Computed values

As measured, NZr (Fm-3m) has a work function of 3.9 eV. According to DFT-LDA, the (001) facet of rock-salt NZr (6.8 Å film) has a vacuum work function of 2.65 eV. According to RPBE, the (010) facet of ordered Ta0.25Nb0.75Ru (Cmmm, orthorhombic) (6.0 Å film) has a vacuum work function of 3.86 eV. At the DFT (PBE) level, the (010) facet of Ca2PtZn (Amm2, orthorhombic) (6.3 Å film) shows a vacuum work function of 3.31 eV. According to SCAN, the (010) facet of Al2AsGa3Sb4 (Cm, monoclinic) (6.4 Å film) has a vacuum work function of 4.94 eV. According to r2SCAN+SOC, the (0001) facet of In3Ni2 (P-3m1, trigonal) (16.1 Å film) has a vacuum work function of 4.30 eV. At the DFT (PBE) level, the (001) surface of TiAl2 (I41/amd) (6.0 Å film) shows a vacuum work function of 4.45 eV. According to DFT (PBE), the (11-20) facet of Al2InN4Sc (R-3m, rhombohedral) (7.7 Å film) has a vacuum work function of 4.30 eV. According to DFT (PBEsol), a (001) film of CrO2 (about 7 Å thick) has a vacuum work function of 5.93 eV. At the DFT (PBEsol) level, the (11-20) surface of Pt2Ni2GeSi (P3m1) (7.8 Å film) shows a vacuum work function of 4.98 eV. At the DFT (PBEsol) level, the (10-10) facet of NiAs-type CrSb (3.5 Å film) shows a vacuum work function of 4.74 eV. At the DFT (PBE) level, the (100) facet of NbW (Cmmm, orthorhombic) (6.5 Å film) shows a vacuum work function of 3.85 eV. In experiments on BFe (Pnma), the work function is 3.6 eV. At the DFT (PBEsol) level, the (001) facet of BFe (Pnma, orthorhombic) (4.0 Å film) shows a vacuum work function of 4.88 eV. At the DFT (PBEsol) level, the (001) facet of Mo2Si6W (C222, orthorhombic) (6.6 Å film) shows a vacuum work function of 4.31 eV. At the DFT-LDA level, the (11-20) surface of Nb2C (P-3m1) (7.8 Å film) shows a vacuum work function of 3.24 eV. At the optB86b-vdW level, a nanosheet of HfSeTe (P3m1, trigonal) (1 layer) shows a vacuum work function of 4.90 eV. According to rVV10, the (110) facet of CdMn2Si (P4/mmm, tetragonal) (7.7 Å film) has a vacuum work function of 4.60 eV.